Calculated properties

rev-vdW-DF2 run on adsorbed cyclo[C(CH3)(NCH3)N(CH3)SiH] on Ni–Si-terminated NiSi(010) (lattice setting b < a < c) (remark: some starts fell apart, so it may be short-lived) finished: closest N(ads)–Si(surf) contact = 1.80 Å, closest Si(ads)–Ni(surf) contact = 2.21 Å, longest C–N bond in the adsorbed species = 1.57 Å, internal C-C bond length of the adsorbate = 1.51 Å, internal C-Si bond length of the adsorbate = 1.95 Å, internal Si-H bond length of the adsorbate = 1.50 Å